DFT results

CaMg15O16 (Cmmm, No. 65), ion: H, by: interstitial, directions: 1 / HSE06 (on a learned potential's structures, which DFT didn't relax again where its forces were small, with any size correction from that potential's own relaxations, and in HSE06's lattice) / HSE06 migration barrier of interstitial H along the lowest-energy path 0.17 eV
Cd3Te2S (P3m1) / r²SCAN+rVV10 / net magnetic moment μ 0.00 μB/atom
Fe2MnSi (Fm-3m, No. 225), (110) surface / DFT (r2SCAN) / surface energy per unit area 2.29 J m-2
Nb4Ni14PbSb2 (I4/mmm) / DFT (r2SCAN) / net magnetic moment μ 0.00 μB/atom
Ag2O8Te3 (P-1, No. 2) / DFT (r2SCAN) / V/N 15.0 A^3/atom
Co2Ge3SbO12 (Cmm2) / r²SCAN+U / shear modulus G 126 GPa / modulus of elasticity in tension 321 GPa
In8NiSe6 (Pnnm, No. 58), (100) surface, no spin / r²SCAN+rVV10 / surface energy per unit area 0.54 J m-2
BeTe2Zn (P-4m2, No. 115) / r²SCAN+rVV10 / calculated band gap Eg 2.02 eV
Au4NTi2 (P-3m1, No. 164), (0001) surface / DFT (r2SCAN) / work function Φ 4.90 eV
CoNi2PtSi8 (P4/mmm, No. 123), (221) surface, no spin / DFT (r2SCAN) / surface energy per unit area 1.33 J m-2
AcPdIn (Pnma) / DFT (r2SCAN) / mass per unit volume 9.58 g/cm³ / E_compound − E_competing phases 13 meV/atom / cohesive energy Ec 4.17 eV atom⁻¹ / electronic DOS g(EF) 0.46 per eV per atom
2H-tungsten disulfide (P63/mmc, No. 194), V_{S} (q = 0) / DFT (r2SCAN) / total magnetic moment change ΔM upon vacancy formation 0.00 μB